At the rev-vdW-DF2//r2SCAN+rVV10 level, the reaction [C6H6N]* + Ru(EtCp)2 → EtCp* + [C6H6N]Ru(EtCp) (Ru(EtCp)2 = bis(ethylcyclopentadienyl)ruthenium) at a full inhibitor layer of aniline (bound by aniline → C6H6N* + ½ H2; 3.9 per nm²) on bare Cu(100) (1.01 nm² cell) (remark: not checked against measurements; a higher saddle may lie on the way; a surface atom is drawn up, over an unknown barrier; an inhibitor lifts off the surface, over an unknown barrier; crowded by its periodic images; from a constrained structure, not a true saddle; the true top may be higher) shows an activation barrier (from the adsorbed state) of 4.20 eV.
At the HSE06-D3(BJ)//r2SCAN+rVV10 level, the reaction Hf(NEtMe)4 → HfC12H32N4(H)* (in which the surface's O-H bond parts, with what it took from the surface in brackets; Hf(NEtMe)4 = tetrakis(ethylmethylamido)hafnium) at a full inhibitor layer of ethanol (bound by EtOH + OH* → C2H5O* + H2O; 5.9 per nm²), less one molecule per cell, on amorphous HfO2 with 6.7×10¹⁴ OH/cm² (surface cell area 1.19 nm²) (remark: not checked against measurements; an unconfirmed saddle; crowded by its periodic images; one patch of a glass that a learned potential made) shows an activation barrier (from the adsorbed state) of 0.76 eV.
At the optB88-vdW//r2SCAN+rVV10 level, the reaction MoF6 → MoF5* + F* on H-terminated Ge(100)-(2×1), one H per surface dimer atom (surface cell area 1.28 nm²) (remark: r2SCAN+rVV10 missed its lab check on barriers; a structure isn't fully relaxed; an electron probably moves on adsorption; its electronic state is in doubt) shows an activation barrier (from the adsorbed state) of 1.70 eV.
According to rev-vdW-DF2//r2SCAN+rVV10, the reaction C8H20NSi* → CH2* + C7H18NSi* at a full inhibitor layer of butyl(dimethylamino)dimethylsilane (bound by SiMe2(nBu)(NMe2) → SiC8H20N* + ½ H2; 2.0 per nm²) on Mo(110) (clean surface) (surface cell area 1.54 nm²) (remark: r2SCAN+rVV10 missed its lab check on layers' densities and losses; an unconfirmed saddle) has an activation barrier of 0.26 eV.
At the rev-vdW-DF2//r2SCAN+rVV10 level, the reaction MoO2Br* + H2 → MoHOBr(OH)* on amorphous WO3 with a surface OH density of 4.1 per nm², a proxy for native tungsten oxide, with the product of O-H* + MoO2Br2 → O-MoO2Br* + HBr in place (surface cell area 1.46 nm²) (remark: not checked against measurements; one patch of a glass that a learned potential made) shows an activation barrier (from the adsorbed state) of 1.48 eV, a transition-state energy (relative to the separated reactants) of 1.37 eV and a reaction energy (from the separated reactants to the adsorbed products) of 0.33 eV.
At the rev-vdW-DF2//r2SCAN+rVV10 level, the reaction Ru(cymene)(chd·H)* + H2 → RuH(cymene)* + chd·H2 on amorphous SiO2 with 4.1 OH per nm², carrying the product of O-H* + Ru(cymene)(chd) → O-Ru(cymene)(chd·H)* (1.45 nm² cell) (remark: not checked against measurements; a higher saddle may lie on the way; a lower path may exist; a structure isn't fully relaxed; one patch of a glass that a learned potential made; the precursor's own reaction is doubtful; the slab has a lower form) shows an activation barrier (from the adsorbed state) of 1.40 eV and a transition-state energy (relative to the separated reactants) of 1.26 eV.
At the r2SCAN+rVV10 level, the reaction Cl* + HfCp(NMe2)3 → NMe2* + Hf(C5H5)Cl(NMe2)2 (HfCp(NMe2)3 = (cyclopentadienyl)tris(dimethylamido)hafnium) on Cl-terminated Si(100)-(2×1), one Cl per surface dimer atom (surface cell area 1.18 nm²) (remark: this method missed its lab check on barriers; a lower path may exist; an electron probably moves on adsorption) shows an activation barrier (from the adsorbed state) of 1.29 eV.
According to RPBE//r2SCAN+rVV10, the reaction HfCp2Cl2 → Hf(C5H5)Cl2* + C5H5* (HfCp2Cl2 = dichlorobis(cyclopentadienyl)hafnium) on bare cubic TaN(100), distorted (1.54 nm² cell) (remark: r2SCAN+rVV10 missed its lab check on barriers; a higher saddle may lie on the way; a structure isn't fully relaxed; its electronic state is in doubt; the ideal slab's distortion is peculiar to this cell; the saddle covers only part of the step) has an activation barrier (from the adsorbed state) of 0.40 eV and a transition-state energy (relative to the separated reactants) of 0.33 eV.
At the optB88-vdW//r2SCAN+rVV10 level, the reaction Cu(hfac)2 → C10HCuF12O4* + H* (by C-H scission; Cu(hfac)2 = bis(hexafluoroacetylacetonato)copper) at a full inhibitor layer of (dimethylamino)trimethylsilane (bound by SiMe3(NMe2) → SiC5H14N* + ½ H2; 1.9 per nm²) on Ru(0001) (clean surface) (surface cell area 1.57 nm²) (remark: not checked against measurements; an unconfirmed saddle; the adsorbed precursor is ionized, so this holds only at about one per cell; the inhibitors move aside, over an unknown barrier) shows an activation barrier (from the adsorbed state) of 1.09 eV.
According to r2SCAN+rVV10, the reaction Mo(NMe2)3* + H2 → MoH(NMe2)2* + HNMe2 (with further changes of bonds) on hydroxylated monoclinic ZrO2(-111), with 4.5 bridging OH per nm², carrying the product of O-H* + Mo(NMe2)4 → O-Mo(NMe2)3* + HNMe2 (1.33 nm² cell) (remark: not checked against measurements; a barrierless path may exist; a bond of the adsorbed molecule is much longer than in the gas; includes a rearrangement of the surface; the precursor's own reaction is doubtful) has an activation barrier (from the adsorbed state) of 0.92 eV.
According to optB88-vdW//r2SCAN+rVV10, the reaction C4H12NSi* → CH3* + C3H9NSi* at a full inhibitor layer of bis(dimethylamino)dimethylsilane (bound by SiMe2(NMe2)2 → SiC4H12N* + C2H6N*; 1.3 per nm²) on bare C54 TiSi2(001) surface (surface cell area 1.57 nm²) (remark: r2SCAN+rVV10 missed its lab check on layers' densities and losses; the slab has a lower form) has an activation barrier of 1.07 eV.
At the r2SCAN+rVV10 level, the reaction MoCl5 → MoCl4* + Cl* at a full inhibitor layer of butanal (bound by butanal → C4H7O* + ½ H2; 6.1 per nm²) on bare Co(0001) (1.47 nm² cell) (remark: not checked against measurements; an unconfirmed saddle; the adsorbed precursor is ionized, so this holds only at about one per cell; the inhibitors move aside, over an unknown barrier) shows an activation barrier (from the adsorbed state) of 2.09 eV.
At the r2SCAN+rVV10 level, the reaction Co(C5H5)* + H2 → CoH* + CpH on Cu2O(100) with 5.6 bridging OH per nm² (a model of copper's native oxide), carrying the product of O-H* + CoCp2 → O-Co(C5H5)* + CpH (surface cell area 1.43 nm²) (remark: not checked against measurements; a bond of the adsorbed molecule is much longer than in the gas; a spin crossing wasn't calculated; the precursor's own reaction is doubtful) shows an activation barrier (from the adsorbed state) of 0.61 eV.
According to rev-vdW-DF2//r2SCAN+rVV10, the reaction CH3O3S* + H2 → MeSO3H + H* at a full inhibitor layer of methanesulfonic acid (bound by MeSO3H → CH3SO3* + ½ H2; 5.6 per nm²) on bare TiN(100) surface (surface cell area 1.78 nm²) (remark: r2SCAN+rVV10 missed its lab check on layers' densities and losses) has an activation barrier (from the adsorbed state) of 2.62 eV, a transition-state energy (relative to the separated reactants) of 2.56 eV, a reaction energy (from the separated reactants to the adsorbed products) of 2.04 eV, a reaction energy (from the separated reactants to the separated products) of 3.03 eV and a desorption energy of the gaseous product of 1.00 eV.
At the r2SCAN+rVV10 level, the reaction Ru(EtCp)2 → Ru(EtCp)* + EtCp* (Ru(EtCp)2 = bis(ethylcyclopentadienyl)ruthenium) on hydroxylated wurtzite ZnO(0001), with 5.6 bridging OH per nm² (1.08 nm² cell) (remark: this method missed its lab check on barriers; crowded by its periodic images; the polar slab has an unscreened field; the saddle covers only part of the step) shows an activation barrier (from the adsorbed state) of 1.59 eV and a transition-state energy (relative to the separated reactants) of 0.43 eV.
According to ωB97M-V//r2SCAN+rVV10, the reaction O-H* + Hf(NEtMe)4 → O-Hf(NEtMe)3* + HNEtMe (Hf(NEtMe)4 = tetrakis(ethylmethylamido)hafnium) on 4H-SiC(0001), with one OH on each top Si atom (1.80 nm² cell) (remark: r2SCAN+rVV10 missed its lab check on barriers; on the hexagonally stacked one of this polytype's two terraces) has an activation barrier (from the adsorbed state) of 0.27 eV and a transition-state energy (relative to the separated reactants) of -0.64 eV.